Simulation summary

According to HSE06, on r²SCAN+rVV10's cells, KBaSbO4 (P4/nmm) has a HSE06 bandgap shift for an in-plane strain of +1% of -86 meV.
According to HSE06, on optB86b-vdW's cells, Zn2In2S5 (R3m) has a HSE06 bandgap shift for an in-plane strain of +1% of 60 meV.
At the HSE06, on optB86b-vdW's cells level, Zn2ScGaS5 (R3m) shows a HSE06 bandgap shift for an in-plane strain of +1% of 37 meV.
According to HSE06, on r²SCAN+rVV10's cells, K7Na7Ta2Nb12O28 (P-3) has a HSE06 bandgap shift for an in-plane strain of +1% of -248 meV.
According to HSE06, on r²SCAN+rVV10's cells, Zn2BeSe3 (Cmc21) has a HSE06 bandgap shift for an in-plane strain of +1% of -27 meV.
According to HSE06, on optB86b-vdW's cells, MgZnScAlS5 (P3m1) has a HSE06 bandgap shift for an in-plane strain of +1% of 159 meV.
At the HSE06, on r²SCAN+rVV10's cells level, tungsten trioxide (P63) shows a HSE06 bandgap shift for an in-plane strain of +1% of -324 meV.